DFT results

Q: What does r2SCAN give for B at an interstitial site in AlPd7Ca2 (P4/mmm, tetragonal)?
A: The binding energy of one added B atom is 2.21 eV, the volume that one added B atom takes up is 7.2 Å³ and the change of the cell's net moment with one B atom added is 0.00 μB.

Task: estimate the r2SCAN result for the neutral O vacancy in Ru3Pb3O11 (Pn-3, cubic) (oxygen-rich environment).
Answer: formation energy 0.00 eV

Q: What does r2SCAN give for Ru2AlAs (P21)?
A: The bulk modulus is 188 GPa.

Q: What does HSEsol give for thorium diphosphate (ThP2O7) (P-1, triclinic)?
A: The volume is 17.2 Å³/atom.

Q: What does r2SCAN give for Nb2Ba5O10 (Cmc21, orthorhombic)?
A: The density is 5.88 g/cm³ and the cohesive energy is 6.12 eV/atom.

Task: estimate the HSE06, as a correction to r2SCAN+rVV10 result for the (111) surface of YBiO4 (P4/nbm) (remark: a learned potential puts a cut that couldn't be used 0.09 J/m² lower).
Answer: ionisation energy by HSE06 8.23 eV and electron affinity by HSE06 at the most stable face 5.63 eV

Q: What does r2SCAN give for ZrPa2N3 (P-3m1, trigonal)?
A: The density is 11.75 g/cm³, the energy above competing phases is 20 meV/atom, the cohesive energy is 7.29 eV/atom and the states at Fermi level is 0.42 per eV per atom.

Q: What does r2SCAN give for a (010) slab of NiWP6 (C2/m, monoclinic) (remark: perhaps lowered by a distortion)?
A: The surface energy is 0.62 J/m2.

Task: estimate the r2SCAN result for Re2Si3 (I4/mmm, tetragonal).
Answer: calculated band gap 0.00 eV

Task: estimate the r2SCAN+rVV10 result for a (010) slab of Sn2HgLi2F12 (Cmm2, orthorhombic).
Answer: surface energy 0.36 J/m2

Task: estimate the r2SCAN result for LiSbO3 (R3c).
Answer: net magnetic moment 0.00 μB/atom

Q: What does r2SCAN give for ordered CaHf0.5Ti0.5O3 (R3, rhombohedral)?
A: The volume is 12.8 Å³/atom.

Task: estimate the r2SCAN result for IrCr3Cd2S8 (C2/m, monoclinic).
Answer: shear modulus 35 GPa and Young's modulus 90 GPa

Task: estimate the r2SCAN result for Cr3SnN (P-4m2) (remark: the magnetic order is undecided).
Answer: largest atomic moment 2.69 μB, magnetisation 0.00 T, size of the spin polarisation at Fermi level 0.00 % and lead of parallel spins over the best other order -129 meV per magnetic atom

Q: What does r2SCAN+rVV10 give for Zr3Cu4S8 (P4332, cubic) (without spin polarization)?
A: The density is 4.44 g/cm³, the cohesive energy is 5.11 eV/atom and the states at Fermi level is 0.044 per eV per atom.

Q: What does HSE06 give for mercury titanate (HgTiO3) (P21/c, monoclinic)?
A: The calculated band gap is 3.55 eV.